## RhSi (Pnma), interstitial Ar, another low site, Ar takes a site of Si and pushes that atom out, Ar next to 6 Rh and 1 Si, host Si displaced off the lattice sites, 0.51 Å from the nearest ideal Si site
r2SCAN results
partial charge on argon from Bader analysis: -0.10 e
Ar Bader volume: 14.3 Å^3

## orthorhombic Ni2Si (#62), Ar at an interstitial site, most stable site, Ar takes a site of Si and pushes that atom out, Ar next to 9 Ni and 1 Si, host Si/Ni displaced off the lattice sites
r2SCAN results
partial charge on argon from Bader analysis: -0.18 e
Ar Bader volume: 13.7 Å^3

## cubic OsAl (#221), bound Ar–vacancy pair, with the vacancy on the Al site,, Ar coordination: 7 Al + 4 Os, one Os atom shifted from Os site to Al site
r2SCAN results
partial charge on argon from Bader analysis: -0.30 e
Ar Bader volume: 14.9 Å^3

## hexagonal Ti2AlC (#194), bound Ar–vacancy pair, with the vacancy on the C site,, Ar coordinated by 6 Ti
r2SCAN results
partial charge on argon from Bader analysis: -0.57 e
Ar Bader volume: 14.6 Å^3

## Mo3Si (Pm-3n), interstitial Ar, most stable site, Ar next to 3 Mo and 2 Si
r2SCAN results
partial charge on argon from Bader analysis: -0.49 e
Ar Bader volume: 12.3 Å^3